We ran LAK with a full core hole on r²SCAN geometries on an O atom (neighbours Zn at 1.91 Å (which has 4 O), Zn at 1.91 Å (4 O), In at 2.04 Å (5 O)) in amorphous 5:1:6 indium-gallium-zinc oxide (defect-free quenched configuration #3, spectral broadening 1 eV, measured ZnO peak used as the energy calibration standard) (remark: not checked against measurements; a learned potential made the glass) and found that its O K-edge absorption intensity at the top of peak 1 of 2 (as a cross section) is 1.06 Mb and its O K-edge XAS intensity at the top of peak 2 of 2 (as a cross section) is 0.43 Mb. When an O atom (neighbours In at 2.08 Å (which has 5 O), In at 2.09 Å (6 O), In at 2.21 Å (5 O); 3.61 Å from the defect) at an O vacancy (charge 0; the missing O was bonded to 3 In; nearest metals In at 1.9 Å, In at 2.4 Å, In at 3.1 Å, In at 3.7 Å and In at 3.8 Å) in a-In2O3 (1 eV smearing, energy calibration from the experimental ZnO peak position) is calculated with LAK with a full core hole on r²SCAN geometries (remark: not checked against measurements; a learned potential made the glass; the structure isn't a minimum in HSE06; it may ionize in a larger cell; includes a lasting rearrangement of the glass), the O K-edge absorption intensity at the top of peak 1 of 3 (as a cross section) is 1.05 Mb, the O K-edge XAS intensity at the top of peak 2 of 3 (as a cross section) is 0.62 Mb and the σ_abs at the 3rd of 3 O K-edge peaks is 0.60 Mb. When an O atom (neighbours Ga at 1.89 Å (which has 3 O), Zn at 1.98 Å (4 O), Zn at 2.06 Å (5 O), Zn at 2.08 Å (5 O); 2.72 Å from the defect) at an O vacancy (charge 0; the missing O was bonded to 3 Ga; nearest metals Ga at 1.4 Å, Ga at 1.6 Å, Ga at 3.3 Å, Zn at 3.3 Å and Zn at 3.3 Å) in amorphous In-Ga-Zn oxide (In:Ga:Zn = 1:3:2) (1 eV broadening, energy scale calibrated to ZnO's measured peak) is calculated with LAK with a full core hole on r²SCAN geometries (remark: not checked against measurements; a learned potential made the glass), the O K-edge absorption intensity at the top of peak 1 of 4 (as a cross section) is 0.77 Mb, the O K-edge XAS intensity at the top of peak 2 of 4 (as a cross section) is 0.82 Mb, the σ_abs at the 3rd of 4 O K-edge peaks is 0.89 Mb and the O K-edge XAS intensity at the top of peak 4 of 4 (as a cross section) is 0.47 Mb. When an O atom (neighbours Zn at 2.00 Å (which has 5 O), Zn at 2.03 Å (4 O), In at 2.11 Å (5 O), In at 2.19 Å (5 O)) in amorphous 2:1:1 indium-gallium-zinc oxide (defect-free quenched configuration #4, spectral broadening 1 eV, measured ZnO peak used as the energy calibration standard) is calculated with LAK with a full core hole on r²SCAN geometries (remark: not checked against measurements; a learned potential made the glass), the O K-edge absorption intensity at the top of peak 1 of 4 (as a cross section) is 0.79 Mb, the O K-edge XAS intensity at the top of peak 2 of 4 (as a cross section) is 0.74 Mb, the σ_abs at the 3rd of 4 O K-edge peaks is 0.71 Mb and the O K-edge XAS intensity at the top of peak 4 of 4 (as a cross section) is 0.44 Mb. We ran r²SCAN with a full core hole on an O atom (neighbours Ga at 1.81 Å (which has 4 O), Ga at 1.99 Å (5 O), In at 2.10 Å (6 O)) in amorphous In-Ga mixed oxide with a molar In-to-Ga ratio of 3:1 (defect-free quenched configuration #2, spectral broadening 1 eV, measured ZnO peak used as the energy calibration standard) (remark: not checked against measurements; a learned potential made the glass) and found that its O K-edge absorption intensity at the top of peak 1 of 3 (as a cross section) is 0.93 Mb, its O K-edge XAS intensity at the top of peak 2 of 3 (as a cross section) is 0.78 Mb and its σ_abs at the 3rd of 3 O K-edge peaks is 0.79 Mb. We ran r²SCAN with a full core hole on an O atom (neighbours Ga at 1.91 Å (which has 5 O), Zn at 1.94 Å (4 O), In at 2.07 Å (6 O)) in amorphous 2:1:2 indium-gallium-zinc oxide (defect-free quenched configuration #1, spectral broadening 1 eV, measured ZnO peak used as the energy calibration standard) (remark: not checked against measurements; a learned potential made the glass) and found that its O K-edge absorption intensity at the top of peak 1 of 3 (as a cross section) is 1.07 Mb, its O K-edge XAS intensity at the top of peak 2 of 3 (as a cross section) is 0.64 Mb and its σ_abs at the 3rd of 3 O K-edge peaks is 0.55 Mb. We ran r²SCAN with a full core hole on an O atom (neighbours Ga at 1.86 Å (which has 4 O), Ga at 1.91 Å (5 O), Zn at 2.00 Å (4 O)) in amorphous InGaZnO4 (cooled at 3 K/ps) (defect-free, quenched sample 3, 1 eV broadening, energy scale calibrated to ZnO's measured peak) (remark: not checked against measurements; a learned potential made the glass) and found that its O K-edge absorption intensity at the top of peak 1 of 3 (as a cross section) is 1.48 Mb, its O K-edge XAS intensity at the top of peak 2 of 3 (as a cross section) is 0.65 Mb and its σ_abs at the 3rd of 3 O K-edge peaks is 0.63 Mb. We ran r²SCAN with half a core hole on an O atom (neighbours Ga at 1.84 Å (which has 4 O), Zn at 1.94 Å (4 O), Zn at 2.00 Å (4 O), In at 2.41 Å (5 O)) in amorphous 1:1:4 indium-gallium-zinc oxide (defect-free quenched configuration #3, spectral broadening 1 eV, measured ZnO peak used as the energy calibration standard) (remark: not checked against measurements; a learned potential made the glass) and found that its O K-edge absorption intensity at the top of peak 1 of 2 (as a cross section) is 1.21 Mb and its O K-edge XAS intensity at the top of peak 2 of 2 (as a cross section) is 0.52 Mb.